Calculated properties

When tetragonal Y$_{3}$Ru$_{2}$Pt [No. 123] is calculated with r2SCAN, the E$_{form}$ is -0.7 eV/atom.